When Fe2PdMn (P3m1, trigonal) (+2% (0001) biaxial strain) is calculated with rVV10 (remark: not the ground state; doubtful), the calculated bandgap is 0.00 eV.
When Hf2Zr2CN3 (Imm2, orthorhombic) is calculated with DFT-PBEsol, the calculated bandgap is 0.00 eV.
We ran DFT-PBEsol on BaPb2As2O8 (P1) (+2% biaxial strain in the (010) plane, other dimensions held) and found that its calculated bandgap is 3.19 eV.
When PdIrAl4 (P4/mmm, tetragonal) is calculated with DFT (LDA), the calculated bandgap is 0.00 eV.
We ran DFT-PBE on Sb2Se2Te (R-3m, rhombohedral) (ε_biax = +3% in the (0001) plane, all other strains zero) and found that its calculated bandgap is 0.20 eV.
We ran HSE06@PBE on MgBe2P2 (P-3m1) (on the lattice of MgBe2As2) and found that its calculated bandgap is 1.46 eV.
When TiW (Cmmm, orthorhombic) (-0.8% (010) biaxial strain) is calculated with DFT-PBE, the calculated bandgap is 0.00 eV.
We ran optB88-vdW on SrVBi2 (I4/mmm) and found that its calculated bandgap is 0.00 eV.
When W2TeO9 (Cm, monoclinic) is calculated with DFT-PBEsol, the calculated bandgap is 1.32 eV.
We ran LDA (VWN) on HfSSe (P2/m, monoclinic) and found that its calculated bandgap is 0.24 eV.
When RuNiCoAl2 (I4mm, tetragonal) is calculated with DFT-PBE, the calculated bandgap is 0.00 eV.
When 1T-SnSe2 (P-3m1, trigonal) is calculated with GW (G₀W₀@PBE), the calculated bandgap is 0.72 eV. As measured, it has a band gap of 1.03 eV (n-type).
When a sheet of MoSe2 (+1% uniaxial strain in its plane, at right angles to a shortest lattice vector) is calculated with hybrid DFT (HSE06), the calculated bandgap is 2.01 eV.
We ran SCAN on Ge2Sb2Te5 (Cm, monoclinic) (+2% (001) biaxial strain) and found that its calculated bandgap is 0.00 eV. Experimentally, unstrained Ge2Sb2Te5 (amorphous) has an optical gap of 0.7 eV (Tauc gap, r = 2, approximate, Tauc plot).
We ran HSE06+D3(BJ) on K2CuLaCl6 (Fm-3m) (at 8 GPa) and found that its calculated bandgap is 3.91 eV.
When Zn3SeTe2 (Imm2, orthorhombic) is calculated with hybrid DFT (HSE06), the calculated bandgap is 2.12 eV.